We ran RPBE on orthorhombic S3 Ta1 Tl1 [Pnma] (remark: it relaxed far from the starting structure) and found that its E_f is -0.8 eV per atom.
When CdI2-type VCl₂ [P3̄m1] is calculated with r2SCAN+D4, the calculated direct band gap is 2.52 eV.